DFT results

Within DFT (PBEsol), CuAg (P6/mmm, #191) is found to have a bulk modulus B$_{0}$ of 108 GPa.
Within evGW@r2SCAN, Ag$_{2}$SeO$_{4}$ (Fddd, #70) is found to have a calculated band gap of 2.85 eV.
AlGa$_{2}$P$_{2}$Sb (Cm, #8) ((100) plane strained biaxially by +2%) was studied in DFT (PBEsol), where its average volume per atom equals 23.4 Å³ per atom.
SrGaSi (Pmmm, #47) was studied in MACE-MPA-0 (machine-learned potential) (remark: without LO-TO splitting), where its ω$_{max}$(Γ) equals 376 cm⁻¹.
ordered ZrS$_{0.5}$Se$_{0.5}$Te (P3m1, #156) was studied in rVV10 (remark: without LO-TO splitting), where its ω$_{max}$(Γ) equals 275 cm⁻¹.
Within GW (G0W0 from r2SCAN), ordered Zn$_{0.5}$Mg$_{0.5}$Se$_{0.25}$Te$_{0.75}$ (R3m, #160) (+1% strain applied along the [11$\bar{2}$0] axis) is found to have a calculated band gap of 2.75 eV.
Within HSE06 hybrid DFT, ZnZrTa (Cmme, #67) (in the unit cell of MgZrTa) is found to have a calculated band gap of 0.00 eV.
Zr2WV3 (R-3m) (on the lattice of Zr2WMo3) was studied in DFT (PBEsol), where its electronic density of states near the Fermi level (within about 0.2 eV) equals 1.892 states/eV per atom, its free-carrier plasma energy averaged over all directions equals 3.798 eV, its in-plane Drude plasma frequency equals 3.549 eV, its ω$_{p}$ ∥ c equals 4.252 eV, its mean ρ$_{0}$ × λ over crystal directions equals 8.640 10⁻¹⁶ Ω m² and its ρ$_{0λ}$ within the basal plane equals 9.610 10⁻¹⁶ Ω m².
CaPdAg$_{4}$ (F$\bar{4}$3m, #216) ((111) plane strained biaxially by +1%) was studied in DFT-LDA, where its average volume per atom equals 17.9 Å³ per atom.
Within HSE06 hybrid DFT, Zn4SeS2Te (Cm) is found to have a calculated E$_{g}$ (direct) of 1.688 eV.
Within r2SCAN meta-GGA, 1T-PtTe$_{2}$ ((0001) plane strained biaxially by -1.6%) (remark: doubtful) is found to have a cell parameter along the c axis of 5.736 angstrom and an ε$_{⊥}$ (normal to the (0001) plane) of 3.970 %. In experiments on unstrained PtTe2 (CdI2 type, P-3m1), a = 4.01, c = 5.201 Å.
Ta$_{2}$Ru (P$\bar{3}$m1, #164) was studied in r2SCAN meta-GGA, where its unit cell dimension a equals 4.521 angstrom, its cell parameter along the c axis equals 5.529 angstrom, its theoretical density equals 15.71 g/cm^3 and its average nearest-neighbor distance equals 2.737 angstrom.